Computed values

- octafluorocyclobutane adsorbed on bare MgO(100), not dissociated, surface concentration 0.71E14 cm-2: r2SCAN+rVV10 min. d(F–Mg), adsorbate F to surface Mg 2.52 angstrom